Calculated properties

| formula | space group | system | method | remark | result | experimental value |
|---|---|---|---|---|---|---|
| m-GaTe | - | - | r²SCAN+D3(BJ) | - | mean spacing of neighbouring layers 7.556 Å | - |
| hexagonal ordered ScTa<sub>0.5</sub>Nb<sub>0.5</sub>N<sub>2</sub> (11-20) | P-6m2 | film thickness 7.7 Å | DFT-PBE | - | surface formation energy 2.8 J/m^2 | - |
| orthorhombic Ti<sub>2</sub>NbCN<sub>2</sub> | Immm | - | DFT-PBEsol | - | mean density of states in a window of roughly ±0.2 eV centred on E<sub>F</sub> 0.367 states/eV per atom | - |
| TiWMoC2 | R3m | neutral H interstitial, 35-atom cell | DFT-r2SCAN | - | mean density of states in a window of roughly ±0.4 eV centred on E<sub>F</sub> 0.541 states/eV per atom | - |
| orthorhombic SrSnO<sub>3</sub> | Pnma | - | DFT-PBE | - | a-axis length 5.800 Å; unit cell dimension b 8.172 Å; lattice constant c 5.774 Å; crystal density 6.174 g/cm³; mean distance to the closest neighbouring atom 2.175 Å; shortest nearest-neighbor distance 2.087 Å | a = 4.033 Å (on the paper's own axes), density = 6.56 g/cm³ (orthorhombic, powder, X-ray density) |
| RuNiSi4 | P4/mmm | (101) surface, 6.4 Å film | DFT-PBE | - | mean density of states in a window of roughly ±0.2 eV centred on E<sub>F</sub> 0.400 states/eV per atom | - |
| InGa2ScN4 | P-42m | - | DFT-PBEsol | - | volume per atom 13 Å^3/atom | - |
| zinc-blende AlP | - | neutral Al<sub>i</sub>, supercell size: 32 atoms | HSE03 | doubtful | M<sub>tot</sub> per cell 0.244 μB; highest spin moment of any atom 0.015 μB | - |